W$_2$EuKO$_8$ (C2/c, no. 15) / HSE06 / computed E$_g$ (direct) 3.50 eV
La7FeBr12 (R-3) / HSE06 / computed E$_g$ (direct) 0.62 eV
Sb$_2$P$_4$O$_{13}$ (C2/c, no. 15) / HSE06 / computed E$_g$ (direct) 5.98 eV / computed E$_g$ (with SOC) 5.87 eV / computed lowest direct bandgap including spin-orbit interaction 5.90 eV
Co$_2$VYSb$_2$ (Pmn2$_1$, no. 31) / r²SCAN / computed E$_g$ (direct) 0.95 eV / computed E$_g$ (with SOC) 0.77 eV
CsTl2LaBr6 (R3) / HSE06 / computed E$_g$ (direct) 4.80 eV / computed E$_g$ (with SOC) 4.16 eV / computed lowest direct bandgap including spin-orbit interaction 4.30 eV
C$_8$H$_{17}$B$_{10}$NO (P2$_1$, no. 4) / HSE06 / computed E$_g$ (direct) 5.39 eV / computed E$_g$ (with SOC) 5.37 eV
Ca2FeTaO6 (P21/c) / HSE06 / computed E$_g$ (direct) 3.73 eV / computed E$_g$ (with SOC) 3.68 eV
La$_2$CaGeO$_6$ (R$\bar{3}$, no. 148) / HSE06 / computed E$_g$ (direct) 6.51 eV / computed E$_g$ (with SOC) 6.28 eV